| Crystal | Symmetry | System | Functional | Theoretical smallest direct gap [eV] |
|---|---|---|---|---|
| Ga₆PN₅ | P31m, trigonal | - | DFT-PBEsol | 1.302 |
| TiGe₃O₈ | C2/m, monoclinic | - | rev-vdW-DF2 | 1.908 |
| cubic KCdF₃ | Pm-3m, cubic | at 3 GPa | GW (G₀W₀@PBE) | 8.284 |
| Na₂BiPO₆ | R-3, rhombohedral | - | DFT-HSE06 | 1.602 |